monoclinic La₃YCo₂In₂ (space group No. 8) by r2SCAN meta-GGA → mean distance from La to its 2 nearest neighbours 2.602 Å, mean distance from Y to its 2 nearest neighbours 2.836 Å
monoclinic La₂Fe₂CSi₂ (space group No. 12) by r2SCAN meta-GGA → mean distance from La to its 2 nearest neighbours 2.730 Å